DFT results

- Hf2Ta2NbC5 (hafnium tantalum niobium carbide) (C2/m, No. 12), B_C (next to 1 Hf, 2 Nb and 3 Ta), site fraction 1/15: PBEsol substitution energy 0.20 eV
- In3GaO6 (indium gallium oxide) (R3, No. 146), Ge_Ga, site fraction 1/4: revPBE+D3(BJ) calculated widest gap near the Fermi level 1.003 eV, calculated gap between filled and empty levels 0.000 eV